ordered CsLaS₀.₅Se₁.₅ (No. 156) by optPBE-vdW => V/N 36 Å^3/atom
PtSe₆SnTi (No. 162) by rSCAN => mean density of states in a window of roughly ±0.4 eV centred on EF 0.219 states/eV per atom